Computed values

(0001) surface of α-Al2O3, hydroxylated with 15.3 bridging OH per nm², reaction O-H* + ZnMe2 → O-ZnMe* + CH4 (first ligand exchange), lateral cell size 1.37 nm²
functional: r2SCAN+rVV10
remark: charges from the smooth valence density
QTAIM charge on the reacting H atom at the transition state: 0.38 e
QTAIM charge on the reacting Zn atom at the transition state: 1.07 e
QTAIM charge on the reacting C atom at the transition state: -0.31 e

hydroxylated m-ZrO2 ((-111)) with surface densities of 2.3 terminal OH, 2.3 bridging OH and 2.3 H2O per nm², reaction O-H* + AlMe2(OiPr) → O-AlMe(OiPr)* + CH4 (first ligand exchange), lateral cell area of 1.33 nm²
functional: r2SCAN+rVV10
q_Bader of the reacting H atom at the TS: 0.49 e
q_Bader of the reacting Al atom at the TS: 2.51 e
q_Bader of the reacting C atom at the TS: -0.61 e